polar orthorhombic (Pca21) ZrO₂ with Lu on 12.5% of the cation sites and compensating vacancies on 3.12% of the O sites, cell relaxed to zero stress, single Zr₂₈Lu₄O₆₂ SQS, lowest-energy polarization inversion path found with no imposed uniformity, 32 f.u. by HSE06 on r2SCAN+rVV10 geometries -> calculated band gap (at the transition state) 5.25 eV
Li + Cu system (two neutral atoms in free space), lowest state found, impact parameter b = 0, vs. Ecm by scalar-relativistic CCSD(T) (remark: not checked against measurements) -> closest-approach distance at 1000 eV 0.2632 Å, closest-approach distance at 3000 eV 0.1554 Å
F dopant at the O site of amorphous In-Ga-O with cation ratio In:Ga = 2:1, O site, d(O–Ga) = 1.92, 1.94 Å and d(O–In) = 2.06 Å in the pristine structure, EF = E_CBM, chemical potentials from ½F₂ and ½O₂ by DD-PBE0 (remark: a learned potential made the glass; not checked against measurements; one site in one model) -> formation energy in charge state -1 0.44 eV
the reaction AlH(acac)* → AlH* + acac* on Al/Ir-terminated IrAl(110), acac: acetylacetonate by r2SCAN+rVV10//rev-vdW-DF2 (remark: this method puts whole depositions too far uphill; a bond is so stretched that an adsorbate may be little more than its pieces) -> ΔEr (each adsorbed species calculated separately) 1.62 eV
monoclinic Co₂Al₉ (space group P2₁/c), relaxed using the r2SCAN functional, a the shortest axis and c the longest by r2SCAN + Boltzmann transport with a constant mean free path (remark: this method missed its lab check; so anisotropic that a polycrystal's value can lie far from the mean) -> ordinary RH at 295 K (low-field limit, directional average, negative if electron-like) 2.52 ×10⁻¹⁰ m³/C
wurtzite AlN doped with Ge (12.5% of cation sites), charge-compensated by cation vacancies (4.17% of cation sites), no applied stress, one SQS realization with cell contents Al₄₀Ge₆N₄₈ by DFT (r2SCAN) -> longitudinal bulk acoustic wave velocity along the c axis, open circuit 10.24 km/s
a free-standing (111) film of 5 cation layers cut from monoclinic (P21/c) HfO2, with 5 H2O taken up on each face per 49 Å² cell by r2SCAN+rVV10 (remark: not checked against measurements; some molecules are loosely bound and turn easily; sensitive to the arrangement of H; the k-mesh can miss a band edge) -> IP (average of both sides) 5.38 eV, average electron affinity (EA) of the top and bottom surfaces 0.67 eV, calculated band gap (counting any surface states) 4.71 eV
Al-terminated CsCl-type NiAl(100) with an ordered adlayer of one O atom per primitive surface cell, minimal surface repeat unit by PBEsol + Boltzmann transport (remark: the same calculation in r2SCAN missed its lab check on pure metals; the layer's order was imposed; the layer has no moiré or disorder to scatter from) -> complement of the specularity parameter, 1 - p (0 for specular scattering) 0.349, (ρ_film − ρ0)·t/2 for a thick film with two identical surfaces 4.00 μΩ cm nm
interstitial H near the interface of SiO2 on Si0.75Ge0.25(110) strained to Si, 5.2 Å into the amorphous SiO2 from interface 2, bonded to 1 O at charge +1, bonded to 1 Si at charge -1 by TASK (remark: one site in one model; one charge is only metastable; its depth differs with its charge; the same calculation in HSE06 missed its lab check) -> trap energy ET − EV for the +1/0 transition, with respect to the Si₀.₇₅Ge₀.₂₅ valence band 1.27 eV
cubic aluminum (Al) (space group Fm3̄m), W_Al at the (111) intrinsic stacking fault by RPBE on rescaled r2SCAN geometries (VASP) (remark: not checked against measurements; a relaxation didn't converge; the reference site may not be converged) -> E_seg at the site nearest the fault plane, negative for binding 0.026 eV, E_seg at the most stable site near the fault, negative for binding -0.067 eV
surface reaction SiBrI₂(ads) → SiI₂(ads) + Br(ads) on C49-TiSi₂(021) with Si termination (lattice parameters a < c < b) by harmonic transition-state theory on r2SCAN+rVV10//rev-vdW-DF2 (remark: the same calculation in rev-vdW-DF2 missed its lab check on barriers; an adsorbate has partly split; the barrier may be far too high, as the path may not begin at the reactant's lowest pose; an earlier saddle may be higher) -> 300 °C reverse rate constant per site at unit coverages, log10(k/s⁻¹) 2.8
zincblende Ge₀.₅Si₀.₅ (space group F4̄3m), bromine substitutional on germanium, modeled as ordered, q = +1 defects at 1E20/cm³, no phonon scattering by electrons or holes by HSE06 (partly with r2SCAN force constants) + T-matrix and Boltzmann transport (remark: the same calculation in r2SCAN missed its lab check on dopants that give free carriers; rough, as its electronic state depends on the k-points; the real, disordered material conducts heat much less well; rough, as an atom is too loosely held to be harmonic) -> lattice thermal conductivity (T = 300 K, boundary mean free path Λb = 20 nm) 7.26 W/m·K, lattice thermal conductivity (T = 300 K, boundary mean free path Λb = 100 nm) 13.1 W/m·K, lattice thermal conductivity (T = 300 K, boundary mean free path Λb = 1000 nm) 20.0 W/m·K
Co + Sn system (two neutral atoms in free space), lowest-energy electronic solution found, vs. two non-interacting atoms by scalar-relativistic MP2 (remark: not checked against measurements; far from CCSD(T), as second order isn't enough) -> E_int at R = 1.3 Å 35.78 eV, E_int at R = 1.4 Å 20.65 eV, E_int at R = 1.5 Å 11.86 eV, E_int at R = 1.6 Å 5.757 eV
gaseous Ru(CO)3(NCMe), name: (acetonitrile)tricarbonylruthenium by ωB97X-D3(BJ) -> shortest distance from the central ruthenium atom to a ligand carbon atom 1.863 Å, longest center-to-ligand Ru–C distance 1.909 Å, ruthenium–nitrogen distance 2.089 Å, minimum bond angle θ(C–Ru–C) 90 degrees, widest angle at ruthenium between two Ru–C bonds 140 degrees, minimum C-Ru-N angle 92 degrees
bare Co(0001), etch step XeF2(g) → F (on 3 Co) + XeF (on 2 Co) (XeF2 breaking its Xe-F bond), 0.84 nm² cell by RPBE//r2SCAN+rVV10 (remark: not checked against measurements) -> reaction energy relative to the separated reactants -1.56 eV
methylated a-SiO₂ (SiOCH model) with 2.8 Si-CH₃ and 1.4 OH per nm², tris(dimethylamino)(methyl)silane adsorbed, 1.45 nm² supercell by r2SCAN+rVV10 (remark: not checked against measurements; one patch of a glass that a learned potential made; the slab may have a lower form) -> adsorption energy of the intact molecule, negative when bound -0.90 eV
the gas-phase protolysis Pt(CH2CHCH2)2 + CH3OH → Pt(CH2CHCH2)(CH3O) + CH3CHCH2 by transition-state theory with Eckart tunneling on ωB97M-V//ωB97X-D3(BJ) (remark: this method missed its lab check on rates) -> log10(k∞/k_coll) at 100 °C -13.9, log10(k∞/k_coll) at 200 °C -12.0, log10(k∞/k_coll) at 300 °C -10.8, log10(k∞/k_coll) at 400 °C -9.9
Li4RhH4 (space group I4/m), r2SCAN structure by r2SCAN + spin-orbit coupling + Boltzmann transport with a constant mean free path (remark: not checked against measurements) -> [ρ(B) − ρ(0)]/ρ(0) (orbital, B ⊥ J, mean of three axes, Bλ = 100 T nm) 0.24 %, [ρ(B) − ρ(0)]/ρ(0) (orbital, B ⊥ J, mean of three axes, Bλ = 1000 T nm) 11 %, longitudinal orbital magnetoresistance Δρ/ρ at Bℓ = 100 T nm, averaged over three axes 0.13 %, longitudinal orbital magnetoresistance Δρ/ρ at Bℓ = 1000 T nm, averaged over three axes 6.1 %
silicon (Si), pair made of an interstitial chromium atom and boron at a substitutional site, minimum-energy configuration at every charge state by DFT (r2SCAN) -> Ω_rel for q = +1 with EF at the valence-band maximum -9.4 Å³, defect relaxation volume in charge state +1 at EF = E_CBM -12.2 Å³, lowest (most negative or least positive) strain derivative of the formation energy among defect orientations, (001) biaxial tension, charge state +1, Fermi level at the valence band maximum 39 meV/%, max. slope of formation energy vs. (001) biaxial tensile strain across orientational variants of the defect, q = +1, EF = VBM 88 meV/%, strain derivative of the defect formation energy for uniaxial stress along [110] (tensile strain positive), charge state +1, EF at the VBM, minimum over defect orientations 4 meV/%, formation energy change per unit tensile strain under [110] uniaxial stress, highest value over orientations, q = +1, EF at the valence band maximum 53 meV/%
amorphous WO₃ slab with a surface OH density of 4.1 per nm², modeling the native oxide on tungsten, H2 adsorbed, 1.46 nm² supercell by optB88-vdW//r2SCAN+rVV10 (remark: not checked against measurements; one patch of a glass that a learned potential made) -> adsorption energy of the intact molecule, negative when bound -0.11 eV
BPSG with an atomic ratio B:P:Si = 3:2:14 (modeled as Si₂₈B₆P₄O₇₅), reaction P-O + H2O → P-OH + H-O of one molecule with one P-O bond, at a representative 1.57 Å P–O bond, attacked P coordinated by 4 O, leaving O by 1 P and 1 Si, P–O–Si angle 127° by PBE0-D3(BJ) on r2SCAN+rVV10 geometries (remark: the glass is a bond-switching model; the highest of 3 saddles; the H passes by way of another atom; a higher saddle may lie on the way) -> calculated supercell bandgap at the Γ point in the transition state 7.20 eV
beta-gallium oxide (space group C2/m), gallium self-interstitial, charge +2, spin 1/2, about Cs symmetry, nucleus: O with 3 Ga at 1.85 to 1.98 Å, 2.94 Å from the atom with the most spin, mean of 2 alike by DD-PBE0 on HSE06 geometries (remark: this charge is never the stable one) -> a_iso(¹⁷O) -88.7 MHz, b(¹⁷O) in A∥ = a + 2b -13.3 MHz, eQV_zz/h at the ¹⁷O nucleus 5.89 MHz, spin density integrated over the atom's Voronoi cell 0.087 electrons
the gas-phase ion-pair formation e⁻ + Ir(SiH3)(CO) → Ir(SiH3)⁻ + CO⁺ + e⁻ by CCSD(T)//ωB97X-D3(BJ) (remark: not checked against measurements) -> 0 K thermochemical threshold energy 14.47 eV
near-interface O vacancy with H incorporated in an amorphous Al₂O₃/bixbyite In₂O₃(001) stack, 0.0 Å from interface 1, on the bixbyite In₂O₃ side by DFT (r2SCAN) (remark: one site in one model; shallow levels aren't counted; the passivant doesn't stay bonded at the defect; a nearby site is lower; a lower state of another sort isn't counted) -> equilibrium charge state (EF at the VBM of bixbyite-phase In₂O₃) 3 e, charge state of lowest formation energy with EF at the CBM of In₂O₃ in the bixbyite structure 1 e
orthorhombic nickel monosilicide (NiSi) (space group Pnma), manganese substitutional on silicon by DFT-PBEsol -> local magnetic moment of the Mn defect atom, positive when parallel to the cell's total moment 3.58 Bohr magnetons
Mo monomer on Ru(0001) with a quarter of the first-layer atoms replaced by Ge by DFT-PBEsol (remark: the added element's arrangement is assumed) -> energy change for site exchange with a surface atom -1.927 eV
gas-phase reaction CoCp(CO)2 → CoCp(CO) + CO by a collision-limit estimate on CCSD(T)//PBE0-D3(BJ) with Lindemann falloff (remark: not checked against measurements; a large T1 diagnostic; the products need a change of spin) -> log10 of an upper bound on the rate constant in s⁻¹ at 300 °C, in 100 Pa of N₂ 2.2
the aqueous half-reaction [RuF2(OH)2(H2O)2] + e⁻ ⇌ [RuF2(OH)2(H2O)2]⁻ by ωB97M-V/C-PCM//B3LYP-D4 with no outer waters and a literature proton hydration energy (remark: the same calculation in ωB97M-V/SMD missed its lab check) -> standard reduction potential vs. SHE 0.28 V
gas-phase reaction Ru(CH2CHCH2)2(cod) → Ru(cod) + CH2CHCH2CH2CHCH2, cod: 1,5-cyclooctadiene by RPBE//PBE0-D3(BJ) (remark: the same calculation in ωB97M-V missed its lab check on main-group barriers) -> enthalpy barrier at 298 K for one step 225.7 kJ mol⁻¹
C₂H₂ adsorption on Si-terminated MnP-type RhSi(011), axes ordered b < a < c by RPBE//rev-vdW-DF2 (remark: the same calculation in rev-vdW-DF2 missed its lab check on binding energies) -> ΔG_ads (harmonic approximation, 200 °C, 10 Pa) -0.32 eV, ΔG_ads (harmonic approximation, 300 °C, 10 Pa) -0.05 eV, ΔG_ads (harmonic approximation, 400 °C, 10 Pa) 0.21 eV
coincidence interface of tetragonal WSi2(110) with Ti-terminated TiN(111), 4:9 heterointerface supercell, azimuthal angle 0.2°, misfit strain of 1.2% and 0.4% accommodated in TiN by DFT-PBEsol (remark: not checked against measurements; an idealized interface) -> work of separation between the interfacial WSi₂ layer and the rest of the WSi₂ 4.66 J/m2
fluorinated bixbyite Y₂O₃(111) surface (9.3 F/nm²), surface Y atom (bonded to 3 O and 4 F; 1.2 Å below the surface's top heavy atom; one of 5 alike) by r2SCAN on r2SCAN+rVV10 geometries (remark: one of several forms of this termination) -> Y Bader charge (ground state) 2.28 e, q_Bader(Y) with the core hole (hole charge included) 2.62 e, initial-state Y 3d5/2 CLS range over like atoms (max − min) 0.20 eV